compound  space group  case  theory  remark  result
beta-Si3N4  P63/m  O on N's site next to a vacancy of N, on the N site with 3 Si neighbours at a mean 1.73 Å and the N site with 3 Si neighbours at a mean 1.74 Å, net spin 1 μB at charge -1 and 0 μB at charge -2  DFT-HSE06  -  offset ΔQ of the potential energy curve minima for charge states -1 and -2 2.43 amu^½ Å; largest shift in atomic position between the relaxed -1 and -2 charge states 0.42 angstrom
zinc-blende silicon carbide  -  native C interstitial, total magnetic moment 0 μB for q = +2 and 1 μB for q = +1  DD-r²SCAN  -  offset ΔQ of the potential energy curve minima for charge states +2 and +1 1.06 amu^½ Å; largest shift in atomic position between the relaxed +2 and +1 charge states 0.08 angstrom
diamond cubic silicon  -  Cl interstitial neighboring C at a substitutional site, total spin moment of 1 μB in the 0 charge state and 0 μB in the -1 charge state, with a metastable structure in the 0 charge state  HISS  it has rearranged away from the named sites  offset ΔQ of the potential energy curve minima for charge states 0 and -1 2.91 amu^½ Å; largest shift in atomic position between the relaxed 0 and -1 charge states 0.43 angstrom
wurtzite aluminum nitride  P63mc  H interstitial neighboring a B-for-Al substitution, total magnetic moment 0 μB for q = +1 and 1 μB for q = 0  DFT-HSE06  one charge is never the lowest (negative U)  offset ΔQ of the potential energy curve minima for charge states +1 and 0 1.17 amu^½ Å; largest shift in atomic position between the relaxed +1 and 0 charge states 0.18 angstrom